Calculated properties

We ran DFT (PBE) on Pt substituting for Co in NiCo2S4 [I41/amd] (1 in 8) and found that its density of states N(E) averaged over approximately E_F ± 0.4 eV is 0.514 states/eV per atom.

We ran DFT (r2SCAN) on In substituting for Cd in CdO [Fm-3m] (6.25% In) and found that its density of states N(E) averaged over approximately E_F ± 0.4 eV is 0.036 states/eV per atom.